r2SCAN meta-GGA gives ZnPt2In in Pmm2 (on the lattice of MgPt2In) an average nearest-neighbor distance of 2.762 Å and an average distance from the Zn site to its 12 nearest neighbors of 2.890 Å.